Simulation summary

| formula | space group | case | method | remark | result |
|---|---|---|---|---|---|
| quartz (SiO<sub>2</sub>) | No. 154 | magnesium–lithium complex (Mg<sub>Si</sub>–Li<sub>i</sub>), charge +1, spin 1, about C2 symmetry, nucleus: Mg with 4 O at 1.87 to 1.96 Å and 1 Li at 2.58 Å, part of the defect, 1.96 Å from the atom with the most spin | r2SCAN on HSE06 geometries | the ground state is unsure; the isotropic part lacks core polarization | A<sub>iso</sub>(²⁵Mg) 3.51 MHz; ²⁵Mg axial hyperfine parameter b (A∥ = a + 2b) -0.11 MHz |
| surface reaction SiH<sub>2</sub>I<sub>2</sub>* → SiH<sub>2</sub>I* + I* over IrSi(011), Si-terminated, axes b < a < c, with a preadsorbed F density of 5.1 per nm² | - | 1.57 nm² cell | harmonic transition-state theory on optB88-vdW//rev-vdW-DF2 | the same calculation in rev-vdW-DF2 missed its lab check on clean surfaces' barriers; it may split as it lands | log₁₀ of the forward rate constant k<sub>f</sub> (s⁻¹) at 200 °C 5.5; log₁₀ of the forward rate constant k<sub>f</sub> (s⁻¹) at 300 °C 6.7; log₁₀ of the forward rate constant k<sub>f</sub> (s⁻¹) at 400 °C 7.6 |
| α-AlF<sub>3</sub>(01-12) at its sixfold-coordinated site | - | top Al atom (originally bonded to 6 F) carrying 2 Me2amd (the surface has 2 F fewer; Me2amd = N,N'-dimethylacetamidinate), 1.92 nm² cell | r2SCAN+rVV10 | a state may be metastable | Bader atomic charge of Al 2.61 e; summed ligand Bader charge -1.51 e; outward relaxation of the Al atom 0.25 Å; shortest Al–surface bond length 1.79 Å; remaining surface coordination of the Al atom, ligands excluded 4 |
| cubic GaAs | No. 216 | Si_As at the Ga core of the vacancy-type Frank partial, Burgers vector 1/3⟨111⟩, line along ⟨110⟩, fault plane (111), lowest core structure found, one defect per 16.0 Å of line | r²SCAN | - | shortest interatomic distance from Si in the bulk crystal (charge state -1) 2.37 Å; net charge on the silicon atom from Löwdin population analysis, for the bulk defect with total charge -1 -0.07 e |
| wurtzite GaN | No. 186 | lithium–fluorine complex (Li<sub>Ga</sub>–F<sub>i</sub>), net spin 1 μB at charge -2 and 0 μB at charge -3 | HISS | the pair isn't bound at some charges | total mass-weighted distortion ΔQ (-2/-3) 2.58 amu^½ Å; largest atomic displacement between the -2 and -3 charge states 0.36 Å |
| o-HfO<sub>2</sub> | No. 29 | aluminum–nitrogen complex (Al<sub>Hf</sub>–N<sub>O</sub>), charge +3, spin 1/2, on the O site with 3 Hf at a mean 2.10 Å, about C1 symmetry | PBEsol on HSE06 geometries | the electron may be partly the host's own | total spin population on the Al atoms 0.02 electrons; total spin population on the Hf atoms 0.03 electrons; total spin population on the N atoms 0.52 electrons; total spin population on the O atoms 0.43 electrons |
| diffusion of hydrogen along the Σ3 (111)[1-10] symmetrical tilt grain boundary in face-centered cubic copper | - | - | r²SCAN | this method missed its lab check | energy difference between substitutional H and the most stable state of H there 0.90 eV; energy of the H interstitial relative to the lowest-energy H configuration there 0.00 eV |
| ZnInGaO4 | R3m | Cr on Ga's site, ordered model, charge +1, 2 unpaired electrons, no free-carrier scattering, 1e20 defects/cm³ | HSE06 (partly with r2SCAN force constants) + T-matrix and Boltzmann transport | the same calculation in r2SCAN missed its lab check on dopants that give free carriers; leaves out scattering by the defect's spin or reorientation; the real, disordered material conducts heat much less well | mean inverse phonon lifetime at 1.5 THz from the defect mass difference alone 0.032 ns⁻¹ |
| amorphous oxide of In and Ga in the atomic ratio 1:2 | - | O atom (bonded to 1 In and 3 Ga; 3.54 Å from the defect) at interstitial H (charge +1; as a hydroxyl; nearest metals Ga at 2.5 Å, In at 2.9 Å, In at 2.9 Å, Ga at 3.0 Å and Ga at 3.2 Å) | HSE06 on r2SCAN geometries | such values missed their lab check; a learned potential made the glass; the structure isn't a minimum in HSE06 | ¹⁷O QCC (C_Q) 3.59 MHz |
| amorphous oxide of In and Zn in the atomic ratio 1:3 | - | O atom (bonded to 1 In and 3 Zn at 1.95 to 2.12 Å) (the lower in coupling of 2 such), defect-free, quenched sample 6 | LAK on r2SCAN geometries | such values missed their lab check; a learned potential made the glass | ¹⁷O QCC (C_Q) -2.50 MHz |
| amorphous oxide of In and Ga in the atomic ratio 2:1 | - | O atom (bonded to 3 In and 1 Ga; to 3 In and 2 Ga without the defect; 2.93 Å from the defect) at an O vacancy (charge +2; the missing O was bonded to 3 Ga; nearest metals Ga at 2.2 Å, Ga at 2.5 Å, Ga at 2.6 Å, Ga at 2.8 Å and Ga at 3.1 Å) | r²SCAN | not checked against measurements; a learned potential made the glass; the structure isn't a minimum in HSE06; without the cell's charged background, about 0.2 eV higher per unit of positive charge; with the core hole its sign may differ | initial-state O 1s core-level binding energy shift relative to the O average in the defect-free film 0.30 eV; O 1s binding energy shift in the initial-state approximation, relative to the same atom without the defect 0.17 eV |
| substitutional Ge at the Ga dangling-bond site (three N neighbours) near the interface between SiO<sub>2</sub> and the polar faces of Al<sub>0.25</sub>Ga<sub>0.75</sub>N | - | 0.6 Å into the Al0.25Ga0.75N from interface 1, the metal face, (0001), of Al0.25Ga0.75N against SiO2 | HSE | one site in one model | M<sub>tot</sub> (spin) for charge state +2 0.00 μ_B; shortest interatomic distance from the Ge atom to a bonded neighbour, N, charge state +2 1.805 Å; IAO atomic charge of Ge for the defect in charge state +2 1.34 e |
| monoclinic ZrO2 | P21/c | Sr on Zr's site, net spin 1 μB at charge -1 and 0 μB at charge -2 | HISS | one charge is never the lowest (negative U); the host also self-traps holes; from an extrapolated curve; such barriers missed their lab check, and real ones can be far lower | classical thermal barrier for hole capture from the 1D configuration-coordinate model, starting charge state -2 0.00 eV |
| trigonal V<sub>2</sub>N | No. 162 | bound F–vacancy pair, with the vacancy on the V site, | PBEsol on rescaled r2SCAN geometries | not checked against measurements | log10 of the vacancy concentration per host atom required to trap 50% of the F at 100 °C -29.9; log10 of the vacancy concentration per host atom required to trap 50% of the F at 400 °C -16.9; log10 of the vacancy concentration per host atom required to trap 50% of the F at 800 °C -10.9 |
| a rearranged form of fluorinated α-Al2O3(1-102), with terminal F and bridging F, after adsorbing 6.6 HF per nm² | - | 1.22 nm² cell | r2SCAN+rVV10 | a rebuilt layer, which a real surface needn't reach; from a provisional projection | initial-state average ICOHP of the back bonds to Al left unbroken, for surface O that gains 1 added H neighbours -6.17 eV; ICOHP_avg,after of retained O–Al back bonds for surface O coordinated by 1 added H -4.73 eV |
| subsurface N migration toward the (100) surface of Mo | - | the most weakly bound atom of an adsorbed layer of 5.0 N atoms/nm² (4 per cell), with the others left on the surface, from its most stable site up to 2.15 Å deep to that on the surface | BEEF-vdW + harmonic transition-state theory on rescaled rev-vdW-DF2 geometries and vibrations | not checked against measurements | log₁₀ k (T = 200 °C, k in s⁻¹) 12.2; log₁₀ k (T = 300 °C, k in s⁻¹) 12.4; log₁₀ k (T = 400 °C, k in s⁻¹) 12.5 |
| 4H-SiC | No. 186 | calcium dopant on a silicon site, 4H polytype, charge 0, spin 1, on the quasi-cubic site of Si, about Cs symmetry, nucleus: C with 4 Si at 1.87 to 1.90 Å, 2.76 Å from the atom with the most spin, mean of 2 alike | r2SCAN on HSE06 geometries | in a test radical the isotropic part was over 25% off the all-electron value | isotropic ¹³C hyperfine coupling constant 10.0 MHz; ¹³C anisotropic hyperfine parameter b (A∥ = a + 2b) 3.57 MHz |
| Al(C2H5)Cp adsorbed on Al-terminated D023-ZrAl3(110) | - | - | rev-vdW-DF2 | some starts fell apart, so it may be short-lived | shortest adsorbate-surface Al-Al bond length 2.80 Å; nearest-neighbour Al_ads–Zr_surf distance 2.87 Å; nearest-neighbour C_ads–Al_surf distance 2.29 Å; maximum Al–C bond distance in the adsorbate 2.26 Å; longest C-C bond length in the adsorbate 1.54 Å |
| 8-formula-unit perovskite CaTiO<sub>3</sub> supercell with 1 La_Ca and 1 K_Ca | - | lowest arrangement found, stress-free, space group R3, pseudocubic axes a ≤ b ≤ c, single domain at 0 K and fixed strain | LDA | the same calculation in r2SCAN+rVV10 missed its lab check; the perovskite cell's tilts and polarity may come from its cation order; the cell is polar, so this may be a frozen ferroelectric's response; r2SCAN+rVV10 overestimates undoped CaTiO3's permittivity | min. principal dielectric constant (static) 52.1; intermediate principal component of the diagonalized static dielectric tensor 144; ε<sub>static</sub> (largest eigenvalue) 144 |
| bare bixbyite Y2O3(111) | - | ligand transfer O* + CF4 → O-CF3* + F*, which hands F to a top Y atom (originally bonded to 5 O), 1.94 nm² cell | RPBE//r2SCAN+rVV10 | not checked against measurements; the ligand ends on another atom | ΔE from the separated reactants to the product -2.52 eV |
| a 4-atom Pd cluster on monolayer 1T-HfS2 | - | - | r2SCAN+rVV10 | this method missed its lab check; reactions weren't searched for, so a lower one may exist | ΔE (surface-bond-breaking vs lowest-energy intact configuration) 0.07 eV |
| cubic ZnS | No. 216 | in tension along [100], other stresses relaxed | r²SCAN | - | transverse strain perpendicular to the loading direction and to [010] at 1% tensile strain -0.4 %; transverse strain perpendicular to the loading direction and to [010] at 2.5% tensile strain -0.9 %; transverse strain perpendicular to the loading direction and to [010] at 5% tensile strain -1.8 %; transverse strain perpendicular to the loading direction and to [010] at 7.5% tensile strain -2.6 %; transverse strain perpendicular to the loading direction and to [010] at 10% tensile strain -3.3 %; transverse strain perpendicular to the loading direction and to [010] at 12.5% tensile strain -4.0 % |
| clean GaAs (110) | - | neutral Sn atom on Ga's site, 1.35 nm² cell | RPBE//r2SCAN+rVV10 | r2SCAN+rVV10 missed its lab check | segregation energy from the sixth atomic layer to the top atomic layer, negative if favourable -1.03 eV; E<sub>seg</sub>(6→2), negative = favourable -0.39 eV; energy change on moving the atom from the sixth layer to the third layer -0.22 eV; segregation energy to the 4th atomic layer from the 6th (negative = energetically favored) -0.13 eV |
| reactant complex of the gas-phase ligand exchange Rh(hfac)(CO)2 + AlCl3 → RhCl(CO)2 + Al(hfac)Cl2 | - | singlet; hfac: hexafluoroacetylacetonate | PBE0-D3(BJ)//ωB97X-D3(BJ) | not checked against measurements | ΔH(298 K) relative to separated reactants -71.6 kJ/mol |
| rhombohedral YOF | - | nickel dopant on an yttrium site | HSE | less sure for a partly filled d or f shell; the carriers may be the host's own; a charge may not be stable; the host's gap may be too narrow; this method missed its lab check | E(+3/+2) - E<sub>VBM</sub> 0.47 eV; E<sub>CBM</sub> - E(+3/+2) 6.17 eV; E(+2/0) - E<sub>VBM</sub> 1.08 eV; E<sub>CBM</sub> - E(+2/0) 5.56 eV |
| amorphous mixed oxide of indium, gallium and zinc in the atomic proportions 4:1:1 | - | O atom (neighbours Zn at 1.89 Å (which has 3 O), Ga at 1.94 Å (5 O), Zn at 2.09 Å (4 O), In at 2.17 Å (6 O); 2.84 Å from the defect) at an O vacancy holding one H (charge +1; as H on metal; the missing O was bonded to 3 In and 1 Zn; nearest metals In at 2.2 Å, In at 2.3 Å, Zn at 2.5 Å, In at 2.6 Å and Ga at 3.3 Å) | HSE06 on r2SCAN geometries | such values missed their lab check; a learned potential made the glass | ¹⁷O QCC (C_Q) 3.98 MHz; asymmetry parameter of the nuclear quadrupole interaction 0.50 |
| amorphous mixed oxide of indium, gallium and zinc in the atomic proportions 5:1:6 | - | 6 Ga atoms, defect-free, quenched sample 6 | r²SCAN | not checked against measurements; a learned potential made the glass | rms deviation of per-atom initial-state Ga 1s shifts from their mean 0.14 eV; most negative initial-state Ga 1s XPS chemical shift from the mean binding energy -0.23 eV; initial-state E<sub>B</sub>,max − ⟨E<sub>B</sub>⟩ for the Ga 1s level of these atoms 0.25 eV |
| gas-phase ion-pair formation e⁻ + CoCp(CO)(OH2) → Co(CO)(OH2)⁺ + Cp⁻ + e⁻ | - | - | r2SCAN-D4//ωB97X-D3(BJ) | not checked against measurements; a ground state's spin is unsure | 0 K thermochemical limit for the reaction 7.68 eV |
| 3C-GaP | - | phosphorus vacancies, charge +1 | PBEsol (partly with r2SCAN force constants) + T-matrix | not checked against measurements; the defect's scattering is probably a little low; a charged defect's resonance can depend on the cell's size; a lower structure may have been missed; this charge state may not be the stable one; rough, as an atom is too loosely held to be harmonic | lowest phonon resonance frequency (sharp or broad resonance) in the scattering phase shifts 0.84 THz |
| hydrolysis of GeH(OH)<sub>2</sub>–SiH<sub>3</sub> (a cluster mimicking SiGe) at the Ge–Si bond promoted by H<sub>3</sub>PO<sub>4</sub>(aq) | - | 3 further explicit waters, etchant at 1 mol/L, direct path with no adduct | PBE0-D3(BJ)/SMD//B3LYP-D4 | this method missed its lab check | Gibbs free energy of association of the separated reactants into the reactant complex at 25 °C 2.4 kJ/mol; free energy of activation for the first step (Ge–O bond formation with Ge–Si bond scission and H transfer) measured from the separated reactants at 25 °C 151.6 kJ/mol; G<sub>rel</sub> of the intermediate after bond scission and attachment of a new group to the center (25 °C, reference: separated reactants) 137.8 kJ/mol; G<sub>rel</sub> of the 2nd TS (2 H transfers, T = 25 °C, zero at isolated reactants) 151.1 kJ/mol; ΔG(separated reactants → product complex) at 25 °C -6.8 kJ/mol |
| Pca2_1 Hf<sub>0.5</sub>Zr<sub>0.5</sub>O<sub>2</sub>(001) ferroelectric capacitor with Cu(001) electrodes under short-circuit boundary conditions | - | 8 cation planes thick, ordered alloy, fcc Cu strained to fit the film, abrupt single-domain model, polarization counted from cubic fluorite | LDA on r2SCAN+rVV10 geometries | the same calculation in r2SCAN+rVV10 missed its lab check; includes any change in the interface's bonding | electron barrier change ΔΦ<sub>n</sub> upon polarization switching (away from the electrode minus toward it) -0.32 eV |
| the aqueous cleavage of the Ge-H bond of GeH3-H by OH⁻ with N(CH3)4⁺ | - | 3 further explicit waters, etchant at 1 mol/L, its parts already together, associative path | ωB97M-V/C-PCM//B3LYP-D4 | this method missed its lab check; a structure keeps a stray imaginary mode | ΔG(TS3, H transfer) vs. separated reactants at 25 °C 100.1 kJ/mol |